First-principles data

* Co<sub>3</sub>Ge (Pm-3m): r2SCAN L* 79, CIELAB a* 2, b* coordinate in CIELAB colour space -2, colour coordinate C* (CIELAB) 3
* Gd<sub>16</sub>Ir<sub>4</sub>In<sub>4</sub>O (F-43m): r2SCAN (remark: metallic, and in good metals electrons carry most of the heat) B/G ratio 2.24, compressional wave velocity 3.37 km s⁻¹, v<sub>t</sub> 1.78 km s⁻¹, average elastic wave velocity v<sub>m</sub> 2.00 km s⁻¹, T<sub>Debye</sub> 201 K, minimum lattice thermal conductivity 0.44 W/m·K
* CdPtCl<sub>6</sub> (P-31c): r2SCAN+rVV10 density of states effective mass for electrons 12 mₑ, effective density of states at the conduction band edge at room temperature 1.1e+21 cm⁻³, splitting between the lowest and second-lowest conduction bands 0.00 eV, m<sub>h</sub>* 3.1 mₑ, density of states effective mass of holes 9.1 mₑ, effective density of states at the valence band edge at room temperature 6.9e+20 cm⁻³
* Tm4Zr3O12 (P-1): r2SCAN conduction-band effective mass 1.90 mₑ